(010)-oriented Sc3As2S surface (No. 71), film thickness 10.7 Å | HSE06 | computed electronic band gap 0.0 eV
ScZnSn (Pnma) | HSEsol | computed electronic band gap 0.0 eV
Zn3BeTe2S2 (No. 35) | HSE06 | computed electronic band gap 2.1 eV
K2PuCl6 (C2/m) | HSE06 | computed electronic band gap 3.2 eV
Y2BiSbO6 (R3) | r2SCAN (remark: doubtful) | computed electronic band gap 3.6 eV
LiNbO3-type TiZnO3 | DD-r2SCANH | computed electronic band gap 4.7 eV [measured: TiZnO3 (R-3): band gap 3.06 eV]
Ni-Au-Cu-Sn compound Ni3Au2CuSn6 (No. 162), (10-10) surface, film thickness 18.3 Å | PBEsol | computed electronic band gap 0.0 eV
Co-Cu compound Co2Cu5 (No. 12), (100) surface, film thickness 12.3 Å | HSE06 | computed electronic band gap 0.0 eV